Crystal; Space group; Case; Method; Heat-carrier mean free path (median) [nm]; Median phonon group velocity (heat-carrying modes) [km s⁻¹]; Median τph (heat carriers) [ps]
CdZnSi2As4; I-4; at 300 K; r2SCAN meta-GGA; 250; 2.5; 86
cubic perovskite RbVF3; -; at a temperature of 300 K; r2SCAN+U; 5.4; 2.8; 1.8
orthorhombic Rb3TaS4; #62; at a temperature of 300 K; r2SCAN+rVV10; 3.3; 1.3; 2.7
monoclinic Ca5MnS6; #12; at a temperature of 300 K; r2SCAN meta-GGA; 12; 3.2; 4.4
Al8SbAs7; F-43m; at 600 K; r2SCAN meta-GGA; 180; 2.9; 59
trigonal Li2BaMg(PO4)2; #147; at a temperature of 600 K; r2SCAN meta-GGA; 12; 3.5; 2.9
Sn3GeO8; Immm; at 600 K; r2SCAN meta-GGA; 26; 3.7; 6.4
tetragonal MgZnSnSe4; #82; at a temperature of 300 K; r2SCAN+rVV10; 71; 1.9; 34
monoclinic CaBiO2Cl; #11; at a temperature of 600 K; r2SCAN meta-GGA; 7.7; 2.0; 4.1
monoclinic Ba2InBiO; #11; at a temperature of 300 K; r2SCAN+rVV10; 25; 1.6; 16
monoclinic SrYCuS3; #11; at a temperature of 300 K; r2SCAN meta-GGA; 27; 2.5; 10
GeSi2As3; C2/m; at 300 K; r2SCAN+rVV10; 120; 2.3; 42
monoclinic MnZrSe4; #12; at a temperature of 300 K; r2SCAN+rVV10; 41; 2.1; 17
trigonal CoSb2O6; #162; at a temperature of 600 K; r2SCAN+U; 19; 3.1; 5.0
rhombohedral Ba7Ti(BO3)6; #148; at a temperature of 600 K; r2SCAN meta-GGA; 7.3; 2.1; 3.1
orthorhombic YbAl2S4; #66; at a temperature of 600 K; r2SCAN meta-GGA; 4.4; 2.5; 1.5
trigonal InSiSe3; #162; at a temperature of 600 K; r2SCAN+rVV10; 24; 2.4; 9.7
rhombohedral ScZr3F15; #167; at a temperature of 600 K; r2SCAN meta-GGA; 3.1; 2.7; 1.0
orthorhombic Lu3RuO7; #38; at a temperature of 300 K; r2SCAN meta-GGA; 31; 2.7; 11
Ru2TiSi; Fm-3m; at 600 K; r2SCAN meta-GGA; 14; 3.1; 5.5
trigonal SrCa2O3; #164; at a temperature of 300 K; r2SCAN meta-GGA; 32; 3.7; 7.6
Mg3ZnO4; P4/mmm; at 300 K; r2SCAN meta-GGA; 68; 5.0; 15
hexagonal ZrS2; #186; at a temperature of 300 K; r2SCAN+rVV10; 65; 3.8; 18
6H-CdI2; #164; at a temperature of 300 K; r2SCAN+rVV10; 11; 1.3; 6.7